First-principles data

We ran r²SCAN on a S dopant on an O site (S_O) (4-fold site) in KLaTi₂O₆ (C2/m) (substitution level 1/18) and found that its ⟨d_NN⟩ (dopant site, 2-fold coordination) is 2.462 Å and its atomic volume change ΔΩ/Ω_0 is -0.692 %.
We ran LDA on a neutral H interstitial defect (Hᵢ) in Zr₆VSb₂ (P31m) (periodic cell with 27 atoms) and found that its electronic density of states near the Fermi level (within about 0.4 eV) is 0.876 states/eV per atom.
We ran HSE06+D3(BJ) on a Br dopant on a S site (Br_S) (site 1 of 4) in Ga₈TeSe₃S₄ (Pm) (substitution level 1/8) and found that its computed largest spacing between adjacent energy levels near the Fermi level is 0.750 eV and its computed E_gap (HOMO-LUMO) is 0.000 eV.
We ran HISS on a Mo₂RuCu(110) slab (P4mm) (film thickness 6.7 Å) and found that its electronic density of states near the Fermi level (within about 0.2 eV) is 0.606 states/eV per atom.
We ran PBEsol on a neutral missing B atom (v_B) in MnCo₃B₂ (Fmm2) (periodic cell with 36 atoms) and found that its electronic density of states near the Fermi level (within about 0.4 eV) is 0.849 states/eV per atom, its spin polarization ratio near the Fermi energy is -15.78 %, its total magnetic moment per cell is 30.52 μB and its maximum atom-resolved spin moment is 2.321 μB.
When ScTa₂VRu₄ (P4/mmm) is calculated with HSE06, the computed energy band gap is 0.00 eV.
When a (101) film of AuCu₈ (film thickness ~10 Å, {311}-oriented with respect to the parent cubic axes) is calculated with HSE06, the electronic density of states near the Fermi level (within about 0.2 eV) is 0.252 states/eV per atom.
When a LaPt₂Ga(112̄0) slab (P6₃/mmc) (film thickness 10.9 Å) is calculated with vdW-DF-C09, the electronic density of states near the Fermi level (within about 0.2 eV) is 0.482 states/eV per atom.
We ran r²SCAN on Ca₂NiSi₃ (P6̄2m) and found that its volume per atom is 19.6 Å³/atom.
We ran r²SCAN on a neutral missing Y atom (v_Y) in a sheet of YSiTe₃ (periodic cell with 40 atoms) and found that its geometric thickness (center to center of the outermost atoms) is 3.990 Å, its mean radial shift ⟨Δr⟩ of the defect's first neighbours (negative if inward) is 0.009 Å and its maximum change in position of a host atom is 0.120 Å.
We ran r²SCAN on the (110) surface of RbUAuSe3 (Cmcm) (7.9 Å film) and found that its maximum atom-resolved spin moment is 2.145 μB.
When neutral antisite Sc on the In sublattice (Sc_In) (site 2 of 2) in Sc₅In₂AlN₈ (P2/m) (32-atom supercell, elemental reference states) is calculated with HSE06 (remark: doubtful: it includes the strain energy of another functional's geometry), the defect formation energy is -4.76 eV.
We ran HSE06 on a N dopant on a Ge site (N_Ge) (site 2 of 5) in Ge₅Si (P2₁) (substitution level 1/20) and found that its computed largest spacing between adjacent energy levels near the Fermi level is 0.513 eV and its computed E_gap (HOMO-LUMO) is 0.000 eV.
When NpCl4 (I41/amd) is calculated with HSE06, the maximum atom-resolved spin moment is 2.890 μB.
When a sheet of TaMoS4 (Pc) (1 layer) is calculated with r2SCAN+D3(BJ), the cleavage energy E_cl is 0.48 J m-2.
We ran HSE06 on a Zn dopant on a Li site (Zn_Li) in LiSr₂SiO₄F (P2₁/m) (substitution level 1/4) and found that its lattice parameter a is 6.607 Å, its lattice parameter b is 5.491 Å, its cell length c is 6.974 Å, its ⟨d_NN⟩ (dopant site, 5-fold coordination) is 2.168 Å and its atomic volume change ΔΩ/Ω_0 is 2.874 %.
When a ScAlO₃ perovskite(100) slab (Pnma) (film thickness 7.8 Å) is calculated with HISS, the computed energy band gap is 5.62 eV.
We ran CHGNet 0.3.0 (machine-learned potential) on a PtCu(110) slab (Pmc2₁) (film thickness 4.5 Å) and found that its E_surf is 1.02 J m-2.
When the (001) surface of Pt2Ni (I41/amd) (22.8 Å film) is calculated with r2SCAN+rVV10, the E_surf is 2.79 J m-2.
We ran PBEsol on a CaIr₂B₂(010) slab (Fddd) (film thickness 9.2 Å) and found that its electronic density of states near the Fermi level (within about 0.2 eV) is 0.404 states/eV per atom.
We ran r²SCAN on Ti₇C₂N₅ (C2/m) and found that its electronic density of states near the Fermi level (within about 0.4 eV) is 0.369 states/eV per atom.
We ran HSEsol on a Pb dopant on a Si site (Pb_Si) (9-fold site) in alpha-Ta₅Si₃ (I4/mcm) (8.33% Pb doping) and found that its electronic density of states near the Fermi level (within about 0.4 eV) is 0.299 states/eV per atom.
When a Ti₃Ir₂NiGa₃(101̄0) slab (P6̄2m) (film thickness 18.4 Å) is calculated with vdW-DF-cx (remark: doubtful: it includes the strain energy of another functional's geometry), the E_surf is 2.77 J m-2.
We ran r²SCAN on a Se dopant on an O site (Se_O) in Li₂CuO₂ (C2/m) (substitution level 1/12) and found that its total magnetic moment per cell is 5.995 μB and its maximum atom-resolved spin moment is 0.643 μB.
When Sb substituting for Sn (site 2 of 4) in TaSn4S6Se4 (P3m1) (1 in 12) is calculated with rev-vdW-DF2, the electronic density of states near the Fermi level (within about 0.4 eV) is 0.228 states/eV per atom.
When a neutral missing Hf atom (v_Hf) (next to 3 C and 3 N) in CrHfCN (P3m1) (periodic cell with 48 atoms) is calculated with r²SCAN (remark: doubtful), the electronic density of states near the Fermi level (within about 0.4 eV) is 0.246 states/eV per atom, the spin polarization ratio near the Fermi energy is 70.91 % and the total magnetic moment per cell is 29.75 μB.
We ran r²SCAN on a Pt dopant on an Ir site (Pt_Ir) (next to 12 Ir) in RuIr₇ (Fm3̄m) (substitution level 1/28) and found that its electronic density of states near the Fermi level (within about 0.4 eV) is 0.921 states/eV per atom.
We ran rev-vdW-DF2 on a (100) film of K₂CaBr₄ (~12 Å thick, indexed on the ordered crystal's axes, outermost Br replaced by I) and found that its conduction band minimum below the vacuum level is 2.22 eV.
When Ga substituting for Sn (site 2 of 3) in Ir5Sn7 (I4mm) (1 in 21) is calculated with r²SCAN, the lattice parameter a is 8.559 Å, the cell length c is 6.478 Å, the ⟨d_NN⟩ (dopant site, 10-fold coordination) is 2.938 Å and the atomic volume change ΔΩ/Ω_0 is -0.796 %.
When the (100) surface of Ti4Co (I4/m) (10.5 Å film) is calculated with BLYP, the electronic density of states near the Fermi level (within about 0.2 eV) is 1.305 states/eV per atom.
We ran LDA on a Sb dopant on a Ta site (Sb_Ta) in TaMoN (P4/nmm) (substitution level 1/8) and found that its electronic density of states near the Fermi level (within about 0.4 eV) is 0.293 states/eV per atom.
When MgHfSn₂ (R3̄m) is calculated with HISS, the computed energy band gap is 0.00 eV.